Simulation summary

crystal  symmetry  case  method  result  experiment
rock-salt AgF  Fm-3m  -  DFT-PBEsol  ρ 7.252 g/cm³; mean nearest-neighbor separation 2.440 Å; cell length a 4.880 Å; mean Ag-site bond distance (CN = 6) 2.440 Å  density 7.076 g/cm³ (rock salt (B1)), a = 4.92 Å (cF8)
RbGaO2  Fd-3m  +2% biaxial strain in the (001) plane  DFT-PBEsol  ρ 4.232 g/cm³; mean nearest-neighbor separation 2.207 Å; d_min(Rb–first shell) 3.384 Å; maximum distance from Rb to its first-shell neighbors 3.629 Å  -
Cu2S  Pn-3m  +3% biaxial strain in the (001) plane  DFT (r2SCAN)  ρ 4.479 g/cm³; mean nearest-neighbor separation 2.128 Å; d_min(S–first shell) 2.128 Å; maximum distance from S to its first-shell neighbors 2.128 Å; strain along the (001) plane normal -5.934 %  unstrained Cu2S (chalcocite, P21/c): density 5.7 g/cm³ (given as specific gravity)
Hf2TiO6  Immm, orthorhombic  -  DFT-PBE  ρ 8.871 g/cm³; mean nearest-neighbor separation 2.135 Å; cell length a 3.551 Å; b lattice parameter 5.000 Å; c-axis lattice parameter 10.56 Å; mean Ti-site bond distance (CN = 8) 2.132 Å  -
InS  C2/m, monoclinic  -  PBE+D3(BJ)  ρ 5.299 g/cm³; mean nearest-neighbor separation 2.552 Å; cell length a 11.68 Å; b lattice parameter 3.971 Å; c-axis lattice parameter 4.252 Å; angle β between the conventional lattice vectors a and c 111.0 °  InS (Pnnm): density 5.18 g/cm³
CuAlBr4  C2/m  -  PBE+D3(BJ)  ρ 4.648 g/cm³; mean nearest-neighbor separation 2.522 Å; cell length a 12.45 Å; b lattice parameter 3.686 Å; c-axis lattice parameter 6.494 Å; angle β between the conventional lattice vectors a and c 100.3 °  -
CsLuC2O6  C2/c, monoclinic  pressure: 20 GPa  DFT-PBEsol  ρ 6.427 g/cm³; mean nearest-neighbor separation 1.505 Å; d_min(O–first shell) 1.261 Å; maximum distance from O to its first-shell neighbors 1.297 Å; volumetric strain -26.67 %  -
GePb6C  Pm  -  DFT-PBEsol  ρ 9.993 g/cm³; mean nearest-neighbor separation 2.563 Å; cell length a 6.818 Å; b lattice parameter 3.544 Å; c-axis lattice parameter 9.574 Å; angle β between the conventional lattice vectors a and c 107.5 °  -